Formula, System, Theory, Remark, Result
"nucleophilic cleavage of the Si–O bond of SiF3–OGa(OH)2(H2O), a molecular model of gallium silicate, by the F⁻ ion in water", "explicit solvation by 3 further H2O, 1 mol dm⁻³ etchant, by an associative mechanism", ωB97M-V/SMD//B3LYP-D4, "this method missed its lab check; the change with temperature is unreliable; the metal has fewer neighbors than in many solids, so may react far more easily than its film; the metal may hold too few waters; forms with a further bridge, which can be much lower, were left out", "overall free-energy barrier ΔG‡ (80 °C, largest climb from the reactants or any earlier minimum) 31.4 kJ/mol; log10 of the Eyring rate constant per bond (s⁻¹) at 80 °C and 1 M etchant 8.2"
aqueous cleavage of the Si-Sb bond of SiH2(OH)-SbH2 (a cluster model of antimony-doped silicon) by HF2⁻ with NH4⁺, "with 3 extra water molecules treated explicitly, 1 mol L⁻¹ preassembled etchant, via an associative pathway", ωB97M-V/SMD//B3LYP-D4, this method missed its lab check; the change with temperature is unreliable, "overall free-energy barrier ΔG‡ (80 °C, largest climb from the reactants or any earlier minimum) 59.2 kJ/mol; log10(k_Eyring/s⁻¹) per bond at 80 °C with 1 mol/L pre-associated etchant 4.1"
H3PO4 attack on a SiF3-N(CH3)SiH3 cluster representing SiCN with Si–N bond rupture in aqueous medium, "explicit solvation by 3 further H2O, 1 mol dm⁻³ etchant, by an associative mechanism", ωB97M-V/SMD//B3LYP-D4, "this method missed its lab check; the change with temperature is unreliable; rough, as its top isn't a saddle; ωB97M-V's Si-N barriers are far below those from measured etch rates", "overall free-energy barrier ΔG‡ (80 °C, largest climb from the reactants or any earlier minimum) 47.8 kJ/mol; log10 of the Eyring rate constant per bond (s⁻¹) at 80 °C and 1 M etchant 5.8; overall free-energy barrier ΔG‡ (160 °C, largest climb from the reactants or any earlier minimum) 63.5 kJ/mol; log10 of the Eyring rate constant per bond (s⁻¹) at 160 °C and 1 M etchant 5.3"
the aqueous cleavage of the Ga-N bond of GaCl2(H2O)-NHGa(OH)2(H2O) (a cluster model of GaN) by HCl, "3 further explicit waters, etchant at 1 mol/L, its parts already together, a path on which the metal first binds the new group", ωB97M-V/SMD//B3LYP-D4, "this method missed its lab check; the change with temperature is unreliable; the metal has fewer neighbors than in many solids, so may react far more easily than its film; the metal may hold too few waters; ωB97M-V's barriers on metals are below measured ones; forms with a further bridge, which can be much lower, were left out", "overall free-energy barrier ΔG‡ (80 °C, largest climb from the reactants or any earlier minimum) 67.1 kJ/mol; log10(k_Eyring/s⁻¹) per bond at 80 °C with 1 mol/L pre-associated etchant 2.9"
HF attack on a Zr(OH)3-OZr(OH)3 cluster representing ZrO2 with Zr–O bond rupture in aqueous medium, "2 additional explicit water molecules, 1 M etchant, pathway in which the metal first binds the incoming group", ωB97M-V/SMD//B3LYP-D4, "this method missed its lab check; the change with temperature is unreliable; the metal has fewer neighbors than in many solids, so may react far more easily than its film; the metal may hold too few waters; ωB97M-V's barriers on metals are below measured ones; forms with a further bridge, which can be much lower, were left out", "overall free-energy barrier ΔG‡ (80 °C, largest climb from the reactants or any earlier minimum) 57.4 kJ/mol; log10 of the Eyring rate constant per bond (s⁻¹) at 80 °C and 1 M etchant 4.4"
aqueous-phase rupture of the Si–O linkage by the HF2⁻ ion in a silylated oxide or low-permittivity film modeled as the cluster SiH(CH3)2-OSiH3, "explicit solvation by 3 further H2O, 1 mol dm⁻³ etchant, by an associative mechanism", ωB97M-V/SMD//B3LYP-D4, this method missed its lab check; the change with temperature is unreliable, "overall free-energy barrier ΔG‡ (80 °C, largest climb from the reactants or any earlier minimum) 86.0 kJ/mol; log10 of the Eyring rate constant per bond (s⁻¹) at 80 °C and 1 M etchant 0.2"
aqueous Al-O scission with HF2⁻ as the etching species (AlF2(H2O)-OAl(OH)2(H2O) cluster for Al2O3), "3 additional explicit water molecules, 1 M etchant, pathway in which the metal first binds the incoming group", ωB97M-V/SMD//B3LYP-D4, "this method missed its lab check; the change with temperature is unreliable; the metal has fewer neighbors than in many solids, so may react far more easily than its film; the metal may hold too few waters; ωB97M-V's barriers on metals are below measured ones; forms with a further bridge, which can be much lower, were left out", "overall free-energy barrier ΔG‡ (80 °C, largest climb from the reactants or any earlier minimum) 37.6 kJ/mol; log10 of the Eyring rate constant per bond (s⁻¹) at 80 °C and 1 M etchant 7.3"
wet chemical oxidation of the Ga-P bond in GaP (cluster model Ga(OH)2(H2O)-PH2) by aqueous H2O2, "reactants plus 3 explicit H2O, etchant conc. 1 M, multistep oxidative route", ωB97M-V/SMD//B3LYP-D4, "this method missed its lab check; the change with temperature is unreliable; probably too high, as this functional overestimates saddles with a long O-O bond; the metal has fewer neighbors than in many solids, so may react far more easily than its film; the metal may hold too few waters; ωB97M-V's barriers on metals are below measured ones", "overall free-energy barrier ΔG‡ (80 °C, largest climb from the reactants or any earlier minimum) 107.0 kJ/mol; log10 of the Eyring rate constant per bond (s⁻¹) at 80 °C and 1 M etchant -3.0"
acid hydrolysis of the Si-O bond in the Si(OH)3-OSi(CH3)3 cluster model of a silylated oxide or low-k film by H3O⁺ in aqueous solution, "explicit solvation by 3 further H2O, 1 mol dm⁻³ etchant, by an associative mechanism", ωB97M-V/SMD//B3LYP-D4, "this method missed its lab check; the change with temperature is unreliable; probably too high, as the hydronium must stay beside the bond", "overall free-energy barrier ΔG‡ (80 °C, largest climb from the reactants or any earlier minimum) 101.3 kJ/mol; log10 of the Eyring rate constant per bond (s⁻¹) at 80 °C and 1 M etchant -2.1; overall free-energy barrier ΔG‡ (160 °C, largest climb from the reactants or any earlier minimum) 118.7 kJ/mol; log10 of the Eyring rate constant per bond (s⁻¹) at 160 °C and 1 M etchant -1.4"
H3O⁺-mediated Si–O bond hydrolysis in Si(CH3)(OH)2–OSiH3 (low-k SiCOH cluster model) in aqueous solution, "no extra explicit H2O, [etchant] = 1 M, associative mechanism", ωB97M-V/SMD//B3LYP-D4, this method missed its lab check; the change with temperature is unreliable; with so few waters the barrier may be far off, "overall free-energy barrier ΔG‡ (80 °C, largest climb from the reactants or any earlier minimum) 69.4 kJ/mol; log10 of the Eyring rate constant per bond (s⁻¹) at 80 °C and 1 M etchant 2.6; overall free-energy barrier ΔG‡ (160 °C, largest climb from the reactants or any earlier minimum) 76.6 kJ/mol; log10 of the Eyring rate constant per bond (s⁻¹) at 160 °C and 1 M etchant 3.7"
HBr attack on an AlCl2(H2O)-AsH2 cluster representing AlAs with Al–As bond rupture in aqueous medium, "direct mechanism with no adduct intermediate, 3 additional explicit waters, preformed etchant complex at 1 mol/L", ωB97M-V/SMD//B3LYP-D4, "this method missed its lab check; the change with temperature is unreliable; another path, with a much lower barrier, may be taken instead; the metal has fewer neighbors than in many solids, so may react far more easily than its film; the metal may hold too few waters; ωB97M-V's barriers on metals are below measured ones", "overall free-energy barrier ΔG‡ (80 °C, largest climb from the reactants or any earlier minimum) 37.8 kJ/mol; log10(k_Eyring/s⁻¹) per bond at 80 °C with 1 mol/L pre-associated etchant 7.3"
the aqueous cleavage of the Ge-H bond of GeH3-H by OH⁻ with N(CH3)4⁺, "3 further explicit waters, etchant at 1 mol/L, its parts already together, associative path", ωB97M-V/SMD//B3LYP-D4, "this method missed its lab check; the change with temperature is unreliable; rough, as its top isn't a saddle; ωB97M-V's barriers for Ge and SiGe are far above those from measured etch rates", "overall free-energy barrier ΔG‡ (80 °C, largest climb from the reactants or any earlier minimum) 120.0 kJ/mol; log10(k_Eyring/s⁻¹) per bond at 80 °C with 1 mol/L pre-associated etchant -4.9"
water attack that cleaves the Ti–N bond of the oxidized titanium nitride surface model TiF3-NHTi(OH)3 in an aqueous medium, "+3 explicit H2O, pure H2O, hydrolysis", ωB97M-V/SMD//B3LYP-D4, "this method missed its lab check; the change with temperature is unreliable; the metal has fewer neighbors than in many solids, so may react far more easily than its film; the metal may hold too few waters; ωB97M-V's barriers on metals are below measured ones; forms with a further bridge, which can be much lower, were left out", "overall free-energy barrier ΔG‡ (80 °C, largest climb from the reactants or any earlier minimum) 29.9 kJ/mol; log10 k (Eyring, per bond, k in s⁻¹, 80 °C, pure water) 8.4; overall free-energy barrier ΔG‡ (160 °C, largest climb from the reactants or any earlier minimum) 29.2 kJ/mol; log10 k (Eyring, per bond, k in s⁻¹, 160 °C, pure water) 9.4"
the aqueous cleavage of the Al-O bond of AlCl2(H2O)-OAl(OH)2(H2O) (a cluster model of Al2O3) by H3PO4, "3 further explicit waters, etchant at 1 mol/L, a path on which the metal first binds the new group", ωB97M-V/SMD//B3LYP-D4, "this method missed its lab check; the change with temperature is unreliable; the metal has fewer neighbors than in many solids, so may react far more easily than its film; the metal may hold too few waters; ωB97M-V's barriers on metals are below measured ones; forms with a further bridge, which can be much lower, were left out", "overall free-energy barrier ΔG‡ (80 °C, largest climb from the reactants or any earlier minimum) 33.9 kJ/mol; log10 of the Eyring rate constant per bond (s⁻¹) at 80 °C and 1 M etchant 7.9; overall free-energy barrier ΔG‡ (160 °C, largest climb from the reactants or any earlier minimum) 35.6 kJ/mol; log10 of the Eyring rate constant per bond (s⁻¹) at 160 °C and 1 M etchant 8.7"
the aqueous cleavage of the W-O bond of WO2(OH)-OWO2OH (a cluster model of WO3) by H2PO4⁻, "3 further explicit waters, etchant at 1 mol/L, a path on which the metal first binds the new group", ωB97M-V/SMD//B3LYP-D4, "this method missed its lab check; the change with temperature is unreliable; the metal has fewer neighbors than in many solids, so may react far more easily than its film; the metal may hold too few waters; ωB97M-V's barriers on metals are below measured ones; forms with a further bridge, which can be much lower, were left out", "overall free-energy barrier ΔG‡ (80 °C, largest climb from the reactants or any earlier minimum) 36.6 kJ/mol; log10 of the Eyring rate constant per bond (s⁻¹) at 80 °C and 1 M etchant 7.5; overall free-energy barrier ΔG‡ (160 °C, largest climb from the reactants or any earlier minimum) 36.6 kJ/mol; log10 of the Eyring rate constant per bond (s⁻¹) at 160 °C and 1 M etchant 8.5"
"In–P bond scission in In(OH)2(H2O)-PH2, a molecular model of InP, via acidic hydrolysis with H3O⁺ in water", "no explicit water beyond the model, etchant concentration 1 mol·L⁻¹, hydrolysis mechanism", ωB97M-V/SMD//B3LYP-D4, "this method missed its lab check; the change with temperature is unreliable; the metal has fewer neighbors than in many solids, so may react far more easily than its film; the metal may hold too few waters; with so few waters the barrier may be far off; ωB97M-V's barriers on metals are below measured ones", "overall free-energy barrier ΔG‡ (80 °C, largest climb from the reactants or any earlier minimum) 118.8 kJ/mol; log10 of the Eyring rate constant per bond (s⁻¹) at 80 °C and 1 M etchant -4.7; overall free-energy barrier ΔG‡ (160 °C, largest climb from the reactants or any earlier minimum) 121.4 kJ/mol; log10 of the Eyring rate constant per bond (s⁻¹) at 160 °C and 1 M etchant -1.7"